Computed values

Hg$_3$CdTe$_4$ (P$\bar{4}$3m); HSE; computed minimum vertical band gap 0.300 eV
MnP-type nickel monosilicide (Pnma), (100) biaxial strain, ε$_∥$ = +2%, ε$_⊥$ = 0; r²SCAN; lowest ω$_{opt}$(Γ) (< 0 if imaginary) 147.6 1/cm
LaBiO2S (P21/m); HSE; atomic volume 20 Å³/atom
LaW$_2$Si$_2$C (P4/mmm); GGA-PBEsol; E$_{form}$ -0.5 eV per atom
NbPtGa (F$\bar{4}$3m); LDA (remark: without LO-TO splitting); highest optical phonon frequency at Γ 218 1/cm
InGa$_2$BP$_4$ (R3m); MACE-MPA-0 (machine-learned potential); lowest ω$_{opt}$(Γ) (< 0 if imaginary) 52.03 1/cm
BaSr$_2$CaZn (P4/mmm); GGA-PBEsol; Hill-averaged Poisson ratio 0.292; longitudinal sound velocity v$_l$ (polycrystalline) 2.987 km s⁻¹; shear sound speed (polycrystalline) 1.619 km s⁻¹; Debye characteristic temperature from elastic data 151.1 K
CdAlSiN$_3$ (P2$_1$); GGA-PBEsol; bulk elastic modulus 193 GPa
TiNiCuIn (F-43m); GGA-PBEsol; computed bandgap energy 0.0 eV
Cu$_3$O (P$\bar{3}$1m), 3 GPa; AM05; atomic volume 10 Å³/atom
Sc$_3$GaO (P6$_3$/mmc); r²SCAN; atomic volume 17 Å³/atom
CsRb$_2$BiF$_6$ (R3); PET-MAD-S 1.6 (machine-learned potential); lowest ω$_{opt}$(Γ) (< 0 if imaginary) 60.77 1/cm